DFT results

Compound	Case	Method	Remark	Result
3C-SiC (F-43m) with Sb on 3.7% of the C sites (1.8×10²¹ cm⁻³)	periodic array of neutral dopants, at the undoped r2SCAN lattice, no spin-orbit coupling	HSE06 on r²SCAN geometries	not checked against measurements	number of free electrons donated by each dopant atom 1; calculated host E_g without dopants 2.224 eV
SiGe (F-43m) with Sb replacing 3.7% of the Si atoms (8.7×10²⁰ cm⁻³)	ordered-alloy model without spin-orbit coupling, periodic arrangement of neutral dopant atoms, undoped bulk r2SCAN cell dimensions	LAK on r²SCAN geometries	not checked against measurements	number of free electrons donated by each dopant atom 1
InGaZnO₄ in the R3m structure with 11.1% Si occupancy of the Zn positions (dopant density 1.4×10²¹ cm⁻³)	Ga/Zn layer-ordered crystal, periodic neutral dopants, pristine r2SCAN cell, no SOC	TASK on r²SCAN geometries	not checked against measurements	number of free electrons donated by each dopant atom 2
InAs (F-43m) with Sn replacing 3.12% of the In atoms (5.6×10²⁰ cm⁻³)	ordered doping with neutral centers, lattice parameters constrained to undoped r2SCAN+rVV10 values, excluding spin-orbit coupling	r2SCAN meta-GGA	not checked against measurements	number of free electrons donated by each dopant atom 1
InAs (F-43m) with 6.25% of the In atoms replaced by Sn (1.1×10²¹ cm⁻³)	ordered doping with neutral centers, lattice parameters constrained to undoped r2SCAN+rVV10 values, excluding spin-orbit coupling	r2SCAN meta-GGA	not checked against measurements	number of free electrons donated by each dopant atom 1
InGaZnO₄ in the R3m structure with 11.1% Ge occupancy of the Ga positions (dopant density 1.4×10²¹ cm⁻³)	Ga/Zn layer-ordered crystal, periodic neutral dopants, pristine r2SCAN cell, no SOC	LAK on r²SCAN geometries	not checked against measurements	number of free electrons donated by each dopant atom 1
InGaZnO₄ in the R3m structure with 25% La occupancy of the Zn positions (dopant density 3.1×10²¹ cm⁻³)	Ga/Zn layer-ordered crystal, periodic neutral dopants, pristine r2SCAN cell, no SOC	TASK on r²SCAN geometries	not checked against measurements	number of free electrons donated by each dopant atom 1
SiGe (F-43m) with P replacing 3.7% of the Si atoms (8.7×10²⁰ cm⁻³)	ordered-alloy model without spin-orbit coupling, periodic arrangement of neutral dopant atoms, undoped bulk r2SCAN cell dimensions	TASK on r²SCAN geometries	not checked against measurements	number of free electrons donated by each dopant atom 1
SiGe (F-43m) with Sb replacing 3.12% of the Si atoms (7.3×10²⁰ cm⁻³)	ordered-alloy model without spin-orbit coupling, periodic arrangement of neutral dopant atoms, undoped bulk r2SCAN cell dimensions	HSE06 on r²SCAN geometries	not checked against measurements	number of free electrons donated by each dopant atom 1; calculated host E_g without dopants 1.091 eV
InGaZnO₄ in the R3m structure with 25% Sn occupancy of the In positions (dopant density 3.1×10²¹ cm⁻³)	Ga/Zn layer-ordered crystal, periodic neutral dopants, pristine r2SCAN cell, no SOC	HSE06 on r²SCAN geometries	not checked against measurements	number of free electrons donated by each dopant atom 1; calculated host E_g without dopants 2.996 eV
hexagonal ZnO (P63mc) with Si substituting for 2.78% of the Zn atoms (1.2×10²¹ cm⁻³)	regularly spaced neutral dopants, constrained to the pristine r2SCAN cell, no SO coupling	r2SCAN meta-GGA	not checked against measurements	number of free electrons donated by each dopant atom 2
3C-SiC (F-43m) with N on 0.926% of the C sites (4.5×10²⁰ cm⁻³)	periodic array of neutral dopants, at the undoped r2SCAN lattice, no spin-orbit coupling	TASK on r²SCAN geometries	not checked against measurements	number of free electrons donated by each dopant atom 1
InP (F-43m) with Si replacing 3.12% of the In atoms (6.1×10²⁰ cm⁻³)	ordered doping with neutral centers, lattice parameters constrained to undoped r2SCAN+rVV10 values, excluding spin-orbit coupling	HSE06 on r²SCAN geometries	not checked against measurements	number of free electrons donated by each dopant atom 1; calculated host E_g without dopants 1.393 eV
Si3Ge (P-4m2) with Bi on 2.08% of the Ge sites (2.5×10²⁰ cm⁻³)	ordered alloy, periodic array of neutral dopants, at the undoped r2SCAN lattice, no spin-orbit coupling	r2SCAN meta-GGA	not checked against measurements	number of free electrons donated by each dopant atom 1
InGaZnO₄ (space group R3m) with 6.25% Sn substitution on the In sublattice (7.7×10²⁰ cm⁻³)	Ga/Zn layer-ordered crystal, periodic neutral dopants, pristine r2SCAN cell, no SOC	TASK on r²SCAN geometries	not checked against measurements	number of free electrons donated by each dopant atom 1
hexagonal ZnO (P63mc) with Sb substituting for 6.25% of the Zn atoms (2.6×10²¹ cm⁻³)	periodic array of neutral dopants, at the undoped r2SCAN lattice, site symmetry 1, no spin-orbit coupling	r2SCAN meta-GGA	not checked against measurements; another form is close in energy, and other methods may prefer it; one dopant per cell can't show mixed charge states	number of free electrons donated by each dopant atom 1